Crystal & Symmetry & Theory & Result \\
\hline
Sr2Rh2Sb & C2/c & r2SCAN & occupation n_4d per Rh atom 8.8; band center ε_4d − E_F of occupied Rh states -1.92 eV; occupation n_5s per Sb atom 1.7; band center ε_5s − E_F of occupied Sb states -9.99 eV; occupation n_5p per Sb atom 3.8; band center ε_5p − E_F of occupied Sb states -3.54 eV \\
NiMoSi & P21/m, monoclinic & r2SCAN & occupation n_4d per Mo atom 5.5; band center ε_4d − E_F of occupied Mo states -2.91 eV; occupation n_3d per Ni atom 8.8; band center ε_3d − E_F of occupied Ni states -2.66 eV; occupation n_3p per Si atom 2.9; band center ε_3p − E_F of occupied Si states -4.52 eV \\
C7H5Cl3O & P21/c, monoclinic & r2SCAN+rVV10 & occupation n_2p per C atom 2.7; occupied C 2p band center relative to the valence band maximum -4.91 eV; occupation n_1s per H atom 0.7; occupied H 1s band center relative to the valence band maximum -5.59 eV; occupation n_2p per O atom 4.4; occupied O 2p band center relative to the valence band maximum -3.86 eV \\
SnPtNb6 & Pm-3, cubic & r2SCAN & occupation n_4d per Nb atom 4.3; band center ε_4d − E_F of occupied Nb states -2.14 eV; occupation n_5d per Pt atom 8.7; band center ε_5d − E_F of occupied Pt states -4.25 eV; occupation n_5s per Sn atom 1.2; band center ε_5s − E_F of occupied Sn states -8.73 eV \\
Rb2Hg2Te2Se & C2/m & r2SCAN+rVV10 & occupation n_4p per Rb atom 6.0; occupied Rb 4p band center relative to the valence band maximum -10.93 eV; occupation n_5d per Hg atom 10; occupied Hg 5d band center relative to the valence band maximum -6.75 eV; occupation n_5s per Te atom 1.9; occupied Te 5s band center relative to the valence band maximum -10.74 eV \\
Nb2AuTe4 & C2/m, monoclinic & r2SCAN+rVV10 & occupation n_5d per Au atom 9.7; band center ε_5d − E_F of occupied Au states -4.42 eV; occupation n_4d per Nb atom 4.4; band center ε_4d − E_F of occupied Nb states -2.24 eV; occupation n_5s per Te atom 1.8; band center ε_5s − E_F of occupied Te states -11.72 eV \\
BiNb3Ti4 & P4/mmm, tetragonal & r2SCAN & occupation n_3d per Ti atom 2.9; band center ε_3d − E_F of occupied Ti states -1.33 eV; occupation n_4d per Nb atom 4.4; band center ε_4d − E_F of occupied Nb states -1.55 eV; occupation n_6s per Bi atom 1.6; band center ε_6s − E_F of occupied Bi states -12.15 eV \\
Sn2GaZn & P4/mmm, tetragonal & r2SCAN & occupation n_3d per Zn atom 10; band center ε_3d − E_F of occupied Zn states -7.51 eV; occupation n_4s per Ga atom 1.5; band center ε_4s − E_F of occupied Ga states -5.25 eV; occupation n_4p per Ga atom 1.9; band center ε_4p − E_F of occupied Ga states -4.36 eV \\
GaMgSi & Pnma, orthorhombic & r2SCAN & occupation n_4s per Ga atom 1.3; band center ε_4s − E_F of occupied Ga states -6.52 eV; occupation n_4p per Ga atom 2.3; band center ε_4p − E_F of occupied Ga states -4.64 eV; occupation n_3p per Si atom 3.3; band center ε_3p − E_F of occupied Si states -3.61 eV \\
KBaScF6 & P-31c & r2SCAN & occupation n_2p per F atom 5.7; occupied F 2p band center relative to the valence band maximum -0.90 eV \\
Pt7MnY2P3 & I-4m2, tetragonal & r2SCAN & occupation n_4d per Y atom 2.1; band center ε_4d − E_F of occupied Y states -3.69 eV; occupation n_3d per Mn atom 5.4; band center ε_3d − E_F of occupied Mn states -3.19 eV; occupation n_5d per Pt atom 8.9; band center ε_5d − E_F of occupied Pt states -4.05 eV \\
BiBa3As & Cmmm, orthorhombic & r2SCAN+rVV10 & occupation n_4s per As atom 1.8; band center ε_4s − E_F of occupied As states -9.43 eV; occupation n_4p per As atom 5.0; band center ε_4p − E_F of occupied As states -1.54 eV \\
Mg4InGa2 & P1 & r2SCAN & occupation n_4p per Ga atom 3.0; band center ε_4p − E_F of occupied Ga states -2.76 eV \\
Rb2Na4P6O18·6H2O & P-1, triclinic & r2SCAN & occupation n_2p per O atom 5.0; occupied O 2p band center relative to the valence band maximum -2.57 eV \\
AgCu3La3 & C2/m, monoclinic & r2SCAN & occupation n_4d per Ag atom 9.7; band center ε_4d − E_F of occupied Ag states -5.55 eV \\
La3GeTe2 & Immm, orthorhombic & r2SCAN+rVV10 & occupation n_5d per La atom 2.1; occupation n_4f per La atom 0.2; band center ε_4f − E_F of occupied La states -2.01 eV; occupation n_4s per Ge atom 1.4; band center ε_4s − E_F of occupied Ge states -7.70 eV; occupation n_4p per Ge atom 3.1 \\